Formula; Symmetry; Case; Method; ⁶⁹Ga nuclear quadrupole coupling eQV_zz/h [MHz]; Voronoi atomic spin population ρ [electrons]
wurtzite GaN; P63mc; Sb on N's site, charge +1, spin 1/2, about C1 symmetry, nucleus: Ga with 3 N at 1.89 to 1.91 Å and 1 Sb at 2.48 Å, 2.48 Å from the atom with the most spin; r²SCAN on HSE06 geometries; 49.3; 0.100